r2SCAN ΔSCF on r2SCAN+rVV10 geometries predicts that a surface Ta atom (bonded to 5 N, and to I of the adsorbate; 0.5 Å below the adsorbate-free surface's top heavy atom; one of 4 alike) beside intact adsorbed HfI4 on distorted, bare (100) slab of cubic TaN (coverage = 0.65/nm2) (remark: its lab check passed, but had no case like this; the thin slab distorts; the surface is metastable, as it has a lower form; the slab is probably too thin, so it may be 0.4 eV off) has a Ta 4f7/2 CLS relative to the substrate component of -0.22 eV, a Ta 4f7/2 BE shift from the substrate line (initial-state part only) of -0.27 eV and a core-hole screening contribution to the Ta 4f7/2 BE shift relative to the substrate signal of 0.05 eV.